[PET-OMat-S (machine-learned potential)] BaZrGa2Pb2 in Amm2: heat of formation = -0.23 eV per atom
[DFT (PBE)] rhombohedral NaLiTaNbO6 in #146, under biaxial strain of +1.5% in the (11-20) plane: volume = 12.0 Å³ per atom
[r2SCAN meta-GGA] cubic Sn3SiGe4 in #215: volume = 26.7 Å³ per atom
[PET-OMat-S (machine-learned potential)] trigonal Al3PSb2 in #156, at the lattice parameters of Al3AsSb2: VRH shear modulus G = 29.63 GPa, modulus of elasticity (Hill average) = 73.54 GPa, elastic modulus C11 = 88.37 GPa, elastic modulus C12 = 30.09 GPa, elastic modulus C13 = 21.28 GPa, elastic modulus C33 = 104.0 GPa
[DFT-LDA] trigonal Ge2InScTe5 in #156: mean density of states in a window of roughly ±0.2 eV centred on EF = 0.438 states/eV per atom
[DFT (PBEsol)] orthorhombic Pb4TeSeS2 in #42: volume = 30.6 Å³ per atom
[r2SCAN meta-GGA] cubic La4Bi3 in #220: volume = 34.4 Å³ per atom
[DFT (PBE)] orthorhombic Hf2CN in #59: volume = 12.2 Å³ per atom
[DFT (PBEsol)] Bi2SeTe2, ultrathin sheet, uniaxial strain εyy = -1%, y in-plane and ⊥ shortest lattice vector (remark: doubtful: the k-points may have missed a band edge, or a crossing of bands): ionization energy = 5.91 eV
[DFT (PBEsol)] rhombohedral HfZrSe4 in #166: mean density of states in a window of roughly ±0.2 eV centred on EF = 0.354 states/eV per atom
[PET-OMat-S (machine-learned potential)] orthorhombic ZrTi2TaSi8 in #21: heat of formation = -0.51 eV per atom
[DFT-LDA] hexagonal B2NSb in #187: volume = 14.9 Å³ per atom
[DFT (PBEsol)] orthorhombic Ga3AlP2As2 in #42: heat of formation = -0.38 eV per atom
[r2SCAN meta-GGA] orthorhombic RbFeTlF6 in #74: computed lowest unoccupied minus highest occupied band energy on the Brillouin-zone sampling grid (can exceed the band gap, 0 if smaller than 0.1 eV) = 0.00 eV
[PET-OMAD-S (machine-learned potential)] trigonal Cd2BeSe3 in #156: volume = 24.2 Å³ per atom
[DFT (PBEsol)] CaMgS2 in P4/mmm: elastic modulus C33 = 144.9 GPa, elastic modulus C44 = 38.52 GPa, νH = 0.227, polycrystalline longitudinal elastic wave velocity vl = 6.980 km/s, polycrystalline transverse sound velocity = 4.150 km/s, Debye characteristic temperature from elastic data = 502.8 K
[DFT-LDA] trigonal Y3Sc2AlN6 in #156, P3m1 atomic arrangement with 21% mixed pairs (remark: doubtful: it includes the strain energy of another functional's geometry): E − E(P3m1 order, 29% unlike pairs) = 3.287 meV per atom
[LAK] rhombohedral Li2GeTeO6 in #146, under biaxial strain of -1% in the (0001) plane: harmonic average of the effective mass of holes over crystal directions = 1.990 m_e, E_strained − E_unstrained = 1.975 meV per atom, average in-plane normal stress (+ tensile, − compressive) = -3.056 GPa
[vdW-DF] Mg2CaHgO4 in R3m, at 5 GPa: computed direct band gap = 1.735 eV
[r2SCAN+rVV10] orthorhombic SrCuOSe in #63: heat of formation = -1.47 eV per atom
[DFT-LDA] hexagonal In2SeS in #186: heat of formation = -0.54 eV per atom
[MACE-MPA-0 (machine-learned potential)] orthorhombic ZnSnPSb in #25: heat of formation = -0.09 eV per atom
[DFT (PBEsol)] monoclinic V2SeS in #12, uniaxial strain ∥ [010]: -1.5%: maximum first-shell V–neighbour separation r_max = 2.743 Å, ⟨ε⊥⟩ = 0.369 %
[DFT-LDA] Ba3Pb2SnO9 in Cmmm, at 10 GPa: computed VBM–CBM gap = 0.00 eV
[DFT-LDA] TlGaS2 in I4/mcm: harmonic average of the effective mass of holes over crystal directions = 0.738 m_e
[HSE06@PBE] monoclinic Zn2SiGeP4 in #7: computed direct band gap = 2.102 eV
[DFT (PBE)] monoclinic MgHgO10 in #12: heat of formation = 0.34 eV per atom
[DFT (PBEsol)] orthorhombic TiTaN2O in #69: crystallographic density Dx = 8.025 g/cm³, avg. NN distance rNN = 2.011 Å, unit-cell edge length a = 7.385 Å, b = 7.584 Å, length of lattice vector c = 8.065 Å, avg. NN distance at the Ti site (8 neighbors) = 2.492 Å
[rev-vdW-DF2] monoclinic Ge5HfN8 in #6: computed VBM–CBM gap = 1.61 eV
[r2SCAN meta-GGA] rhombohedral In3Al4NAs6 in #160: volume = 23.3 Å³ per atom
[rev-vdW-DF2] h-BN in P63/mmc (remark: doubtful): harmonic average of the effective mass of holes over crystal directions = 0.949 m_e
[DFT (PBE)] monoclinic MgCdZn4O6 in #8: shortest Mg nearest-neighbour distance = 1.948 Å, maximum first-shell Mg–neighbour separation r_max = 2.012 Å